With r²SCAN+SOC, we obtain for the point defect Cd(Mo) in intermetallic MoAl₅ [R3̄c, rhombohedral] (substituted fraction x = 1/8) a substitution energy of 3.6 eV.
Calculations on the point defect Al(Si) in BaIr₄Si₄ (barium iridium silicide) [I4/m, tetragonal] (substituted fraction x = 1/12) with rSCAN (remark: doubtful: it includes the strain energy of another functional's geometry) yield a substitution energy of 0.0 eV.
With AM05, we obtain for Ge substituting for Ga in Cu2InGaSe4 [I-42m] (1 in 4) a substitution energy of 1.4 eV.
With r2SCAN, we obtain for Zn substituting for Al (3-fold site) in Ga2AlN2As [P3m1] (1 in 6) a substitution energy of 0.5 eV.
With r2SCAN, we obtain for the point defect P(Ge) (site 1 of 5) in Sn₃Si₅C₃Ge₅ [Pm, monoclinic] (substituted fraction x = 1/10) a substitution energy of -0.2 eV.
Calculations on the point defect Bi(Sb) in Pd₆SiSb₂ [P31m, trigonal] (substituted fraction x = 1/12) with LDA (remark: doubtful: it includes the strain energy of another functional's geometry) yield a substitution energy of 0.6 eV.
Calculations on the point defect Li(Bi) in Bi₂Si₃O₉ [P6₃/m, hexagonal] (substituted fraction x = 1/4) with HSE06 (remark: doubtful: it includes the strain energy of another functional's geometry) yield a substitution energy of 2.7 eV.
Calculations on Y substituting for Sr in Sr2Ca2Au [C2/m] (1 in 12) with HSE06 (remark: doubtful: the cells may differ in a second way, such as a distortion that only some of them made, so their differences needn't come from the stated change) yield a substitution energy of 0.4 eV.
With MS2, we obtain for the point defect Pb(In) in beta-W-type Nb₃In (substituted fraction x = 1/8) (remark: doubtful: it includes the strain energy of another functional's geometry) a substitution energy of 0.3 eV.
With PET-OMat-S (machine-learned potential), we obtain for the point defect Hf(Fe) in intermetallic FeAl [Pm3̄m, cubic] (substituted fraction x = 1/16) a substitution energy of 1.1 eV.
With PET-OMat-S (machine-learned potential), we obtain for the point defect Te(I) (site 2 of 2) in Cs₄AgI₃ (cesium silver iodide) [Cmmm, orthorhombic] (substituted fraction x = 1/12) a substitution energy of 1.8 eV.
Calculations on the point defect Al(Cd) (site 3 of 3) in Cd₃Ga₂HfO₈ (cadmium gallium hafnium oxide) [P1, triclinic] (substituted fraction x = 1/6) with r2SCAN (remark: doubtful: two programs disagree under PBEsol) yield a substitution energy of -4.2 eV.
With optB88-vdW, we obtain for the point defect O(N) (site 2 of 4) in YScN₂ (yttrium scandium nitride) [P2/m, monoclinic] (substituted fraction x = 1/12) (remark: doubtful: it includes the strain energy of another functional's geometry) a substitution energy of -3.3 eV.
With PET-OMat-S (machine-learned potential), we obtain for the point defect Sn(Ga) in CsGaSe₂ (cesium gallium selenide) [C2/c, monoclinic] (substituted fraction x = 1/8) a substitution energy of 1.3 eV.
Calculations on In substituting for Sn in SnGe11 [Cm] (1 in 4) with HSE06 (remark: doubtful: it includes the strain energy of another functional's geometry) yield a substitution energy of 0.6 eV.
With HSE06, we obtain for the point defect Cd(Ga) (next to 1 As and 3 P) in Ga₃P₂As [P6₃mc, hexagonal] (substituted fraction x = 1/24) (remark: doubtful: it includes the strain energy of another functional's geometry) a substitution energy of 1.7 eV.
Calculations on the point defect Nb(Ti) in CdI2-type TiTe₂ (substituted fraction x = 1/9) with r²SCAN+D3(BJ) yield a substitution energy of 1.1 eV.
With MACE-MPA-0 (machine-learned potential), we obtain for Zn substituting for Cu (site 2 of 3) in Co2NiCu3Al6 [Cm] (1 in 9) a substitution energy of 0.8 eV.
Calculations on the point defect Nb(Mo) in A15 Mo₃Pt (substituted fraction x = 1/24) with PBEsol yield a substitution energy of -0.5 eV.
Calculations on the point defect Lu(Sr) in rock-salt SrO (substituted fraction x = 1/16) with r2SCAN yield a substitution energy of 0.3 eV.
Calculations on the point defect Sc(Hf) in HfTaB₄ (hafnium tantalum boride) [P6/mmm, hexagonal] (substituted fraction x = 1/4) with r2SCAN yield a substitution energy of -0.6 eV.
Calculations on the point defect Nb(Ti) in intermetallic TiTaSn₄ [I4/mcm, tetragonal] (substituted fraction x = 1/4) with r²SCAN+SOC (remark: doubtful: it includes the strain energy of another functional's geometry) yield a substitution energy of 0.5 eV.
Calculations on the point defect Bi(Ge) (next to 4 Si) in SiGe [Imm2, orthorhombic] (substituted fraction x = 1/16) with r2SCAN yield a substitution energy of 1.7 eV.
With r2SCAN, we obtain for Zn substituting for Fe in cubic perovskite SrFeO3 [Pm-3m] (1 in 8) (remark: doubtful) a substitution energy of 1.5 eV.